Computed values

According to r2SCAN, hexagonal CoSb2Sc6 (P-62m) has an elastic shear modulus of 46 GPa and a modulus of elasticity in tension of 116 GPa.

According to r2SCAN, hexagonal Nb (P6/mmm) has an elastic shear modulus of 37 GPa and a modulus of elasticity in tension of 104 GPa. Experiment gives Nb (bcc, Im-3m) a shear modulus of 37.5 GPa and a Young's modulus of 104.9 GPa.

According to r2SCAN, orthorhombic As4CdMg (F222) has an elastic shear modulus of 21 GPa and a modulus of elasticity in tension of 55 GPa.

According to r2SCAN, Cu4O3 (I41/amd) has an elastic shear modulus of 23 GPa and a modulus of elasticity in tension of 66 GPa.

At the r2SCAN level, monoclinic As2MnNb11Te14 (Pm) shows an elastic shear modulus of 33 GPa and a modulus of elasticity in tension of 83 GPa.

According to r2SCAN, two-layer pseudowollastonite (CaO3Si) (C2/c) has an elastic shear modulus of 51 GPa and a modulus of elasticity in tension of 129 GPa.

At the r2SCAN level, Ru2TaWO8 (Imm2) shows an elastic shear modulus of 97 GPa and a modulus of elasticity in tension of 259 GPa.

According to r2SCAN, monoclinic B3Fe (C2/m) has an elastic shear modulus of 151 GPa and a modulus of elasticity in tension of 379 GPa.